With DFT-PBEsol, we obtain for B2 TiZn in #221 a lattice constant a of 3.099 Å, a D_calc of 6.318 g/cc, an average distance from each atom to its closest neighbor of 2.684 Å and a minimum distance between any two atoms of 2.684 Å. In experiments on it, a = 3.146 Å (B2 (CsCl type)).